First-principles data

Task: estimate the DFT (r2SCAN) result for MnCm6Si2S14 (P3).
Answer: avg. Bader vol. (Mn) 11.1 Å^3, mean Bader volume per curium atom 19.2 Å^3, avg. Bader vol. (Si) 5.4 Å^3 and avg. Bader vol. (S) 25.9 Å^3

Task: estimate the r²SCAN+rVV10 result for C17H16O4S (Cc).
Answer: avg. Bader vol. (C) 10.1 Å^3, avg. Bader vol. (H) 6.1 Å^3, avg. Bader vol. (O) 15.9 Å^3 and avg. Bader vol. (S) 25.3 Å^3

Q: What does DFT (r2SCAN) give for SrIn4Ge2 (strontium indium germanide) (Cmmm)?
A: The avg. Bader vol. (Sr) is 21.0 Å^3, the avg. Bader vol. (In) is 26.2 Å^3 and the avg. Bader vol. (Ge) is 28.8 Å^3.

Q: What does DFT (r2SCAN) give for Ta6C5 (C2/m)?
A: The avg. Bader vol. (Ta) is 12.4 Å^3 and the avg. Bader vol. (C) is 11.4 Å^3.

Task: estimate the DFT (r2SCAN) result for Zr4FeCo3 (I4/mmm).
Answer: avg. Bader vol. (Zr) 14.4 Å^3, avg. Bader vol. (Fe) 18.6 Å^3 and avg. Bader vol. (Co) 18.5 Å^3

Q: What does r²SCAN+U give for Li3W(PO4)2 (C2/m)?
A: The avg. Bader vol. (Li) is 3.2 Å^3, the avg. Bader vol. (W) is 13.2 Å^3, the avg. Bader vol. (P) is 2.8 Å^3 and the avg. Bader vol. (O) is 14.1 Å^3.

Q: What does DFT (r2SCAN) give for Eu2Au6Al3 intermetallic (R-3c)?
A: The avg. Bader vol. (Eu) is 19.4 Å^3, the avg. Bader vol. (Au) is 26.2 Å^3 and the avg. Bader vol. (Al) is 8.5 Å^3.

Q: What does DFT (r2SCAN) give for Tb2Sn2O7 (Fd-3m)?
A: The avg. Bader vol. (Tb) is 13.9 Å^3, the avg. Bader vol. (Sn) is 10.0 Å^3 and the avg. Bader vol. (O) is 13.4 Å^3.

Task: estimate the r²SCAN+rVV10 result for PdGe4 (palladium germanide) (P4/nbm).
Answer: avg. Bader vol. (Pd) 17.7 Å^3 and avg. Bader vol. (Ge) 18.1 Å^3

Task: estimate the DFT (r2SCAN) result for Sm2TiO5 (Pnma).
Answer: avg. Bader vol. (Sm) 15.4 Å^3, avg. Bader vol. (Ti) 7.7 Å^3 and avg. Bader vol. (O) 15.1 Å^3

Q: What does DFT (r2SCAN) give for cubic double perovskite NaBa2OsO6?
A: The avg. Bader vol. (Na) is 7.0 Å^3, the avg. Bader vol. (Ba) is 22.7 Å^3, the avg. Bader vol. (Os) is 9.1 Å^3 and the avg. Bader vol. (O) is 13.4 Å^3.

Q: What does DFT (r2SCAN) give for Ba3Pd3Zn intermetallic (Cmcm)?
A: The avg. Bader vol. (Ba) is 29.0 Å^3, the avg. Bader vol. (Pd) is 28.8 Å^3 and the avg. Bader vol. (Zn) is 21.8 Å^3.

Q: What does DFT (r2SCAN) give for Co2CrS4 (cobalt chromium sulfide) (Imma)?
A: The avg. Bader vol. (Co) is 11.1 Å^3, the avg. Bader vol. (Cr) is 9.3 Å^3 and the avg. Bader vol. (S) is 20.6 Å^3.

Q: What does DFT (r2SCAN) give for LiBa2Cu3O6 (Fmmm)?
A: The avg. Bader vol. (Li) is 3.4 Å^3, the avg. Bader vol. (Ba) is 23.2 Å^3, the avg. Bader vol. (Cu) is 11.1 Å^3 and the avg. Bader vol. (O) is 13.7 Å^3.

Task: estimate the DFT (r2SCAN) result for Ba2Ag5Zn4 intermetallic (C2/m).
Answer: avg. Bader vol. (Ba) 29.3 Å^3, avg. Bader vol. (Ag) 24.9 Å^3 and avg. Bader vol. (Zn) 18.8 Å^3

Q: What does DFT (r2SCAN) give for SrCd (Pm-3m)?
A: The avg. Bader vol. (Sr) is 22.7 Å^3 and the avg. Bader vol. (Cd) is 43.3 Å^3.